Simulation summary

[PET-OMat-S (machine-learned potential)] Al3In3Ga2P6As2 (P1): Voigt–Reuss–Hill shear modulus = 37.70 GPa, VRH Young's modulus = 95.28 GPa, highest zone-center phonon frequency of the computed cell = 414.9 cm-1, alloy formation enthalpy from the Cm parent compounds In3GaP3As and Al3GaP3As = 2.686 meV atom⁻¹, polycrystalline Poisson's ratio ν (Hill average) = 0.264, hardness (Vickers, empirical estimate) = 5.693 GPa
[GGA-PBEsol] Mg5CdS6 (P31m): volume per atom = 23 Å3/atom
[GGA-PBEsol] CoNi2Al3 (Cmmm), (100) face, slab thickness = 4.0 Å: work function Φ = 4.8 eV
[GGA-PBE] Ag2P2Te5S (C2): ΔEf = 0.0 eV per atom
[GGA-PBE] BP (P-6m2), neutral B-on-P antisite (site 2 of 2), 36-atom cell (remark: doubtful): total spin magnetic moment of the cell = 0.148 μB, maximum local spin moment = 0.015 μB
[PBE+D3(BJ)] MgZn3CdO5 (Cm) (remark: doubtful: it includes the strain energy of another functional's geometry): ΔEf = -1.6 eV per atom
[SevenNet-0 (machine-learned potential)] TaMo (Cmmm), neutral Mo vacancy, 32-atom cell, Ta-rich: formation energy E_f = 2.2 eV
[GGA-PBEsol] Ge4Te3Se (R3m): θD from elastic constants = 244.8 K
[GGA-PBE] rock-salt PbSe (Fm-3m), (110) face, slab thickness = 13.2 Å: mean distance to the closest neighbouring atom = 2.900 angstrom, geometric slab thickness excluding atomic radii = 10.99 angstrom, closest atom–atom distance = 2.881 angstrom
[MACE-MPA-0 (machine-learned potential)] HfHgO3 (R32): C44 = 16.78 GPa, highest zone-center phonon frequency of the computed cell = 729.6 cm-1, polycrystalline Poisson's ratio ν (Hill average) = 0.253, vL (polycrystal) = 2.998 km s⁻¹, S-wave velocity of the polycrystalline material = 1.724 km s⁻¹, θD from elastic constants = 228.8 K
[PET-OMAD-S (machine-learned potential)] TaW3CN3 (P4mm) (remark: doubtful: it relaxed to a cell whose proportions differ from the given one's by over 8%): volume per atom = 10 Å3/atom
[GGA-PBE] hcp Ni, (11-20) face, slab thickness = 7.5 Å: work function Φ = 4.4 eV [experimental value: Ni (Fm-3m): work function = 5.15 eV (clean metal electrode)]
[PBEsol+D3(BJ)] ZnHgTe2 (R3m), (11-20) surface, 9.0 Å film: E_vac − E_CBM = 4.1 eV
[GGA-PBE] Lu2TaNbO8 (P2): lattice parameter a = 5.099 angstrom, b-axis length = 5.487 angstrom, c lattice constant = 5.280 angstrom
[LDA] CuAl3 (Pm-3m), (111) surface, 6.7 Å film: work function Φ = 4.3 eV
[GGA-PBEsol] In2AlNP2 (P3m1), (11-20) face, slab thickness = 7.7 Å: valence band maximum below the vacuum level = 5.4 eV